Simulation summary

SrMg2Sb2O8 [#148], +2.25% biaxial strain in the (0001) plane, other dimensions held
functional: HSE06 hybrid DFT
conduction-band effective mass: 0.39 m0

BaVO2H [#123]
functional: DFT (PBEsol)
volume: 12 Å³ per atom